Within DFT-r2SCAN, wurtzite AlN doped with 8.33% Lu on the cation sites (fully relaxed, single Al44Lu4N48 SQS) (remark: the same calculation in r2SCAN+rVV10 missed its lab check) is found to have an ε_∞,⊥ of 4.40 and a high-frequency dielectric constant parallel to the c axis of 4.59.